formula & theory & remark & formation energy [eV atom⁻¹] \\
\hline
wolframite-type scandium orthotantalate & GGA-PBE & doubtful: it includes the strain energy of another functional's geometry & -3.17 \\